With HSE06+D3(BJ), we obtain for TiTaS2Se2 (space group C2/m) a calculated band gap of 0.0 eV.